crystal, symmetry, theory, incompressibility [GPa]
Pb4SnTe5, Immm, DFT-PBEsol, 45
RuRh3Ga4, P4/mmm, PET-OMAD-S (machine-learned potential), 192
WMoRuPt, Pmmm, DFT-PBEsol, 322
KRb3Mg4Bi4, I4mm, PET-MAD-S 1.6 (machine-learned potential), 20
BaHfSb2, R-3m, PET-OMat-S (machine-learned potential), 49
Sc4SnN2S, P-6m2, DFT-PBEsol, 131
IrRh7, Fm-3m, DFT-PBEsol, 308
CdBe3SeTe3, Amm2, DFT-PBEsol, 57
LaN2, C2/c, DFT-PBEsol, 111
LaYCu2, P4/mmm, DFT-PBEsol, 68
WRu3, Pmm2, MACE-MPA-0 (machine-learned potential), 334
Hg2Zn3S2Se3, R3m, PET-OMAD-S (machine-learned potential), 60